Computed values

| crystal | space group | functional | remark | ω_max(Γ) [cm-1] |
|---|---|---|---|---|
| Bi3SbSe3Te3 | R3m | GFN1-xTB (tight binding) | without LO-TO splitting | 229 |
| MgZn4Se5 | I-4m2 | PET-MAD-S 1.6 (machine-learned potential) | without LO-TO splitting | 338 |